DFT results

* Co0.5Mn0.5B (Pnma, no. 62), chemically disordered alloy: r2SCAN meta-GGA site-averaged size of the atomic-sphere spin moment on cobalt 0.46 μ_B, site-averaged size of the atomic-sphere spin moment on manganese 2.06 μ_B, site-averaged size of the atomic-sphere spin moment on boron 0.06 μ_B
* Hg2ZnS3 (Cmc21), Hg on Zn's site: r2SCAN with HSE06 band edges (remark: further charges may be stable) (0/+2) defect level above the top of the valence band 0.09 eV, (0/+2) defect level below the bottom of the conduction band 1.17 eV
* triclinic CrAgF6 (P-1, no. 2): r2SCAN+U+rVV10 total magnetic moment per atom 0.1 μB per atom
* orthorhombic AlTbSr2Se5 (Cmc21, no. 36), substitutional magnesium on the terbium site, at the allowed chemical potentials that minimize its formation energy: r2SCAN+rVV10 with HSE06 band edges defect formation energy with E_F halfway between the VBM and CBM 0.21 eV
* double perovskite ScCa2SbO6, substitutional fluorine on the oxygen site, crystallographic site 4e, x/a = 0.16, y/b = 0.03, z/c = 0.26: r2SCAN with HSE06 band edges (-1/+1) defect level above the top of the valence band 4.32 eV, (-1/+1) defect level below the bottom of the conduction band 1.46 eV
* HfSiO4 (I41/amd), P on Si's site next to interstitial H: HSE06 hybrid DFT metastable (+1/+2) defect level above the top of the valence band 5.88 eV, metastable (+1/+2) defect level below the bottom of the conduction band 1.36 eV, metastable (0/+1) defect level above the top of the valence band 2.59 eV, metastable (0/+1) defect level below the bottom of the conduction band 4.65 eV, metastable (-1/0) defect level above the top of the valence band 6.59 eV, metastable (-1/0) defect level below the bottom of the conduction band 0.65 eV
* monoclinic SnGe2O6 (C2/c, no. 15), (110)-oriented surface, terminated by O over O and Sn: r2SCAN meta-GGA perpendicular relaxation of the outermost oxygen atoms away from the slab's central plane 0.17 angstrom
* Mo2Se3S (P3m1), Se on S's site, in the growth that favours it most: r2SCAN+rVV10 with HSE06 band edges defect formation energy with E_F halfway between the VBM and CBM -0.07 eV
* PtTeSe4 (C2/m), Sb on Te's site: DD-RSH-CAM (0/+1) defect level above the top of the valence band 0.20 eV, (0/+1) defect level below the bottom of the conduction band 0.12 eV, (-1/0) defect level above the top of the valence band 0.31 eV, (-1/0) defect level below the bottom of the conduction band 0.01 eV
* CoSb2O6 (P42/mnm), (001) surface, ending in half a plane of CoO2 over SbO2, from the bulk band edges: r2SCAN+U ionization energy 6.6 eV
* yavapaiite-type BaGeP2O8, substitutional chlorine on the oxygen site, 4i site at (0.32, 0, 0.88), under the growth conditions most favorable for the defect: r2SCAN with HSE06 band edges defect formation energy ΔH_D,q (q = +1, E_F = E_V) -1.73 eV, defect formation energy ΔH_D,q (q = 0, E_F = E_V) 2.76 eV, defect formation energy ΔH_D,q (q = -1, E_F = E_V) 6.83 eV
* monoclinic Hg3SeS2 (Cc, no. 9), (001)-oriented surface, terminated by a half-occupied layer of Hg over SeS2: r2SCAN+rVV10 γ_avg 0.66 J m-2, half the trace of the mean surface stress tensor (tensile positive) 0.7 N/m
* cubic MgO (magnesium oxide) (Fm-3m, no. 225), substitutional nitrogen on the oxygen site adjacent to a magnesium vacancy: HSE06 hybrid DFT (remark: N_O–v_Mg can rearrange into a lower defect) pair binding energy (positive if bound) for N_O^{+1} + V_Mg^{0} → (N_O–V_Mg)^{+1} 3.70 eV, pair binding energy (positive if bound) for N_O^{+1} + V_Mg^{-2} → (N_O–V_Mg)^{-1} 1.49 eV, pair binding energy (positive if bound) for N_O^{0} + V_Mg^{-2} → (N_O–V_Mg)^{-2} 0.31 eV, pair binding energy (positive if bound) for N_O^{-1} + V_Mg^{-2} → (N_O–V_Mg)^{-3} -1.63 eV
* orthorhombic Ga2S3 (gallium(III) sulfide) (Imm2, no. 44), gallium on the sulfur site, 4d site at (0, 0.33, 0.24): r2SCAN with HSE06 band edges (remark: further charges may be stable) zero-phonon line for hole capture in charge state 0 1.40 eV, relaxation energy for hole capture in charge state 0 0.55 eV, average phonon energy ⟨ħω⟩ for hole trapping at a defect of charge 0 24 meV, lower-bound Huang-Rhys factor for capture of a hole by the defect with charge 0 22.6, classical barrier for nonradiative hole capture in charge state 0 0.33 eV, luminescence band maximum for radiative capture of a hole by the defect with charge 0 0.85 eV
* orthorhombic Ga6Mn2Hf3 (Pmmn, no. 59), (011)-oriented surface, terminated by Ga over HfGa and, on the other side, terminated by 2 Mn over Ga and Ga: r2SCAN meta-GGA γ_avg 1.55 J m-2, half the trace of the mean surface stress tensor (tensile positive) 2.0 N/m
* Sr3Se2S (P-3m1), (10-11) surface, ending in half a plane of Sr over Se, Sr and S, from the bulk band edges: HSE06 hybrid DFT ionization energy 4.7 eV